Simulation summary

r2SCAN run on AgCN (space group P6mm, No. 183) finished: theoretical energy band gap = 1.62 eV
LDA run on MgSeO (space group P213, No. 198) finished: theoretical energy band gap = 1.29 eV
spline MEAM (force field) run on bct Si (space group I4/mmm, No. 139), uniaxial strain ε = +0.75% along [001] finished: E(ε) − E(0) = 0.587 meV atom⁻¹, stress along the uniaxial loading direction (positive for tension) = 1.190 GPa
HISS run on SrRuO4F (space group C2/m), on the lattice of CaRuO4F finished: magnetization M = 0.14 μ_B/atom